First-principles data

1. tetragonal Ru2SrGe2 (I4/mmm): HSEsol volume per atom 18.6 Å³/atom
2. trigonal Sn3In3Au3Pd(11-20) surface (P3m1), 4.4 Å thick layer: DFT-r2SCAN average nearest-neighbour interatomic distance 2.732 Å, film thickness measured between the outermost atomic centers 2.856 Å, minimum atomic pair distance r_min 2.636 Å
3. Li3AlGa2O6 (Cm), (010) surface, 9.2 Å film: DFT-HSE06 surface energy 0.77 J/m²
4. Ta5W6Mo (Immm), neutral Ta-on-W antisite (next to 1 Mo and 7 Ta), 24-atom cell, from the pure elements: PET-MAD-S 1.6 (machine-learned potential) ΔE_f 0.10 eV
5. rhombohedral Ag2LaCa2Ge2(11-20) surface (R-3m), 11.4 Å thick layer: DFT-r2SCAN average nearest-neighbour interatomic distance 2.824 Å, film thickness measured between the outermost atomic centers 9.839 Å, minimum atomic pair distance r_min 2.600 Å
6. Fe2IrRh6 (C2/m), (001) surface, 12.9 Å film: DFT (LDA) WF 5.17 eV
7. monoclinic CoTeI (C2/m): r²SCAN+rVV10 mean interlayer distance 6.288 Å
8. cubic NiUBa2O6 (Fm-3m): DFT-HSE06 ν_H 0.297, speed of sound (longitudinal, polycrystalline) 5.115 km s⁻¹, polycrystalline transverse sound velocity 2.746 km s⁻¹, Debye temperature Θ_D from the average sound velocity 374.8 K
9. orthorhombic Pb2CsCl5(100) surface (Immm), 8.7 Å thick layer: HSEsol electron affinity (EA) 2.79 eV
10. Ca6AgGa5 (Cmmm): DFT-r2SCAN electronic density of states near the Fermi level (within about 0.4 eV) 0.446 states/eV per atom
11. Ni3Ge (I4/mmm): HISS electronic density of states near the Fermi level (within about 0.2 eV) 0.317 states/eV per atom, average electron speed at the Fermi level 7.594 10⁵ m/s
12. monoclinic ZnMgSe2 (Cm), (10-10) biaxial strain ε = +0.8% (a {211} plane of the underlying cubic structure): HISS+SOC theoretical largest eigenvalue gap in the neighborhood of the Fermi level 3.012 eV, theoretical HOMO-LUMO energy gap ΔE_HL 3.012 eV
13. trigonal Ti4Si2CN (P-3m1): DFT-PBEsol electronic density of states near the Fermi level (within about 0.4 eV) 0.404 states/eV per atom
14. BaCa2Mg, (110) film, about 12 Å thick (on the ordered crystal's own axes), with La for the outermost Ca: HSEsol (remark: doubtful) electronic density of states near the Fermi level (within about 0.2 eV) 0.975 states/eV per atom
15. orthorhombic barium titanate (C2221), Sr incorporated on the Ba sublattice (site 1 of 2), on 1 of 6 sublattice sites: DFT-HSE06 (remark: doubtful: it includes the strain energy of another functional's geometry) energy of substitution 0.09 eV
16. hexagonal Sn3Rh2RuMg3 (P-62m), neutral vacancy on the Mg sublattice, 27-atom cell, μ_i = μ_i(pure element): MACE-MPA-0 (machine-learned potential) ΔE_f 1.73 eV
17. monoclinic Cd4Se3Te (Pm), As incorporated on the Se sublattice (site 3 of 3), on 1 of 12 sublattice sites: OFR2 (remark: doubtful: it includes the strain energy of another functional's geometry) energy of substitution 1.98 eV
18. orthorhombic ZrGeSeTe3 (Cmc21): r²SCAN+D3(BJ) unit-cell parameter a 3.949 Å, cell parameter along the b axis 16.88 Å, unit-cell edge length c 10.50 Å
19. rhombohedral BaBiO3 (R-3), Se substituting for O, 1 in 18: DFT-r2SCAN unit-cell parameter a 6.282 Å, unit-cell edge length c 15.42 Å, ⟨d⟩ from the doped site to its 2 NNs 2.723 Å, change in cell volume per atom 5.003 %
20. BaPdGe (P213): DFT-PBEsol volume per atom 25.5 Å³/atom
21. monoclinic MnCaCsCl6 (C2), neutral Cl interstitial, simulation box of 27 atoms: DFT-r2SCAN total spin moment per cell 11 μB, highest spin magnetic moment among all atomic sites 3.745 μB
22. monoclinic AlCuSSe(010) surface (Cc), 7.6 Å thick layer: DFT-HSE06 average nearest-neighbour interatomic distance 2.260 Å, film thickness measured between the outermost atomic centers 6.464 Å, minimum atomic pair distance r_min 2.145 Å
23. chalcopyrite CuAlS2 (I-42d): DFT (LDA) theoretical largest eigenvalue gap in the neighborhood of the Fermi level 1.860 eV, theoretical HOMO-LUMO energy gap ΔE_HL 1.860 eV; vs expt.: band gap 3.5 eV (chalcopyrite)
24. MgHfZr3N5 (Cm): DFT-r2SCAN electronic density of states near the Fermi level (within about 0.4 eV) 0.212 states/eV per atom, energy relative to the composition-weighted average of MgHf4N5 and MgZr4N5 in their I4/m forms -1.372 meV/atom